First-principles data

Ba2TiOF6 [Cc] | r2SCAN+U+rVV10 | volumetric mass density: 4.98 g/cc | energy relative to the most stable decomposition products: 5 meV/atom
Sc7Ga2Te2 [C2/m], wavelength: 633, thickness: 10 | r2SCAN+rVV10, for the best-conducting or the mean polarisation (remark: above a zero of ε1 at 1.19 eV that is too damped to count) | first plasmon energy Ep (best-conducting or mean polarisation): 15.08 eV